DFT results

- AgCuIn4(100) slab (I422), 6.9 Å thick: DFT-PBE density of states within about 0.2 eV of the Fermi level 0.442 states/eV per atom
- Nb2AlN3 (C2/m), (100) surface, 14.0 Å film: DFT-PBEsol surface energy 2.9 J/m²
- S2Sb2SnTe2 (R3m): hybrid DFT (HSE06) (remark: doubtful: the k-points may have missed a band edge, or a crossing of bands) computed smallest direct gap 0.172 eV
- AuInSeTe (R3m), Hg_In defect, 1-in-7 replacement: DFT-PBE substitution energy 0.3 eV
- As3Ca4In4Sb (R3m), P_Sb defect, 1-in-4 replacement: DFT-PBEsol computed gap between filled and empty levels 0.000 eV
- wurtzite GaP (P63mc), (11-20) surface, 9.7 Å film: revPBE electron affinity 3.8 eV [lab value: GaP (cubic, F-43m): electron affinity 3.8 eV]
- CdMnS2(11-20) slab (R3m), 4.1 Å thick: DFT-PBEsol (remark: not the ground state; doubtful: it includes the strain energy of another functional's geometry) surface energy 0.4 J/m²
- Ru2TaV(110) slab (P4/mmm), 6.2 Å thick: DFT-PBEsol surface energy 2.9 J/m²